Simulation summary

a 4-atom Rh cluster on monolayer 1T-SnS2, unreacted with the surface by rev-vdW-DF2 (remark: the same calculation in r2SCAN+rVV10 missed its lab check; rests on an intact structure that is metastable against reacting with the surface; the flat form isn't level) → energy of the heaped or upright form less the flat-lying form 1.52 eV
4-atom Sb cluster on CH$_3$-covered Si(111) with full coverage of one CH$_3$ on each top-layer Si atom, without surface reaction by rev-vdW-DF2 (remark: the same calculation in r2SCAN+rVV10 missed its lab check) → energy of the heaped or upright form less the flat-lying form -1.76 eV
Cu ad-cluster of 5 atoms on Rh(111), without surface reaction by r2SCAN+rVV10 (remark: this method missed its lab check; the slab's magnetism may be an artefact) → energy of the heaped or upright form less the flat-lying form 0.99 eV
Mo_4 on O-terminated TiN(111), O filling every site of the next N layer, without surface reaction by r2SCAN+rVV10 (remark: this method missed its lab check; an idealized termination) → energy of the heaped or upright form less the flat-lying form 0.56 eV
supported Ru_6 cluster on bare TaC(100), without surface reaction by DFT-PBEsol (remark: the same calculation in r2SCAN+rVV10 missed its lab check; a larger cell may hold a lower, longer shape) → energy of the heaped or upright form less the flat-lying form 0.39 eV
supported Pd_5 cluster on bare GaN(10$\bar{1}$0), without surface reaction by rev-vdW-DF2 (remark: the same calculation in r2SCAN+rVV10 missed its lab check) → energy of the heaped or upright form less the flat-lying form 0.06 eV
3-atom Ru nanocluster on ML h-BN, without surface reaction by r2SCAN+rVV10 (remark: this method missed its lab check) → energy of the heaped or upright form less the flat-lying form -0.44 eV
a 5-atom Ni cluster on a free monolayer of MoS2, with one top S in 16 missing, unreacted with the surface by r2SCAN+rVV10 (remark: this method missed its lab check; rests on an intact structure that is metastable against reacting with the surface) → energy of the heaped or upright form less the flat-lying form -0.09 eV
a 3-atom Mo cluster on monolayer 1T-HfS2, unreacted with the surface by r2SCAN+rVV10 (remark: this method missed its lab check; rests on an intact structure that is metastable against reacting with the surface) → energy of the heaped or upright form less the flat-lying form -0.35 eV
Au ad-cluster of 4 atoms on Ir(111), without surface reaction by r2SCAN+rVV10 (remark: this method missed its lab check; a larger cell may hold a lower, longer shape) → energy of the heaped or upright form less the flat-lying form 0.35 eV
W ad-cluster of 4 atoms on Pt(111), without surface reaction by RPBE (remark: the same calculation in r2SCAN+rVV10 missed its lab check) → energy of the heaped or upright form less the flat-lying form 0.63 eV
a 2-atom Ir cluster on α-cristobalite SiO2(101) with 4.9 Si-CH3 per nm², unreacted with the surface by DFT-PBEsol (remark: the same calculation in r2SCAN+rVV10 missed its lab check; rests on an intact structure that is metastable against reacting with the surface; the flat form isn't level) → energy of the heaped or upright form less the flat-lying form -0.23 eV